Computed values

crystal & symmetry & system & experiment & theory & result \\
\hline
Ca₂La₂MgTi₃O₁₂ & P1 & (1-12) surface & - & DFT (r2SCAN) & surface energy 1.28 J/m² \\
Sc₂GeO₅ & C2/c & - & - & r2SCAN+rVV10 with the gap of HSE06, with independent particles & film's extinction coefficient k at 193 nm 0.11; film's refractive index n at 193 nm 2.58 \\
Zn₂GeTe₄ & I-4 & - & - & DFT (r2SCAN) & calculated band gap 0.66 eV \\
Y₂Mo₃Si₄ & P2₁/c & (011) surface & - & DFT (r2SCAN) & work function 3.44 eV \\
ilmenite-type ZnTiO3 & R-3 & - & - & HSE06+D3 & volume 10.1 Å³ per atom \\
potassium hexaboride (KB₆) & Pm-3m & - & density 2.29 g/cm³ (CaB6 type, cubic, liquid displacement) & DFT (r2SCAN) & density 2.31 g/cm³; energy above competing phases -8 meV/atom; cohesive energy 5.51 eV/atom; states at Fermi level 0.17 per eV per atom \\
La₂HfO₅ & Pnma & - & - & DFT (r2SCAN) & lattice thermal conductivity in its best direction at 300 K by the Boltzmann equation in r2SCAN 8.69 W/(m K) \\
La₃SnS₆ & Cm & - & - & r2SCAN+rVV10 & magnetic moment 0.00 μB per atom \\
Mg₂CdTe₃ & Imm2 & - & - & r2SCAN+rVV10 & formation energy -0.86 eV per atom \\
Ta₄AlC₂ & Cmcm & - & - & DFT (r2SCAN) & shear modulus 121 GPa; Young's modulus 311 GPa \\
LiZr₂Rh₃ & P-3m1 & - & - & DFT (r2SCAN) & phonon-limited resistivity at 300 K along the best direction 10.20 μΩ cm \\
Cr3MnAl2 & P4/mmm & - & - & r2SCAN, with independent particles & film's extinction coefficient k at 248 nm 2.30; film's refractive index n at 248 nm 1.83 \\